[LDA] Pb3SnSe3Te [Amm2], neutral Te vacancy, 32-atom cell, from the pure elements (remark: doubtful: it includes the strain energy of another functional's geometry): defect formation enthalpy ΔH_f = 2.55 eV
[PET-OMat-S (machine-learned potential)] GaCo3Mg2 [R-3m], neutral Mg-on-Ga antisite defect (Mg_Ga), vs. pure elements, 24 atoms/cell: defect formation enthalpy ΔH_f = 1.34 eV
[HSE06] Hf4SiN3 [P6_3/mmc], neutral native Si interstitial (Si_i), vs. pure elements, 48 atoms/cell (remark: doubtful: it includes the strain energy of another functional's geometry): defect formation enthalpy ΔH_f = 1.15 eV
[LDA] Ti2Mo8Ge3Si3 [P1], neutral Ti-on-Ge antisite (next to 2 Ge and 8 Mo), 32-atom cell, from the pure elements (remark: doubtful: it includes the strain energy of another functional's geometry): defect formation enthalpy ΔH_f = 0.58 eV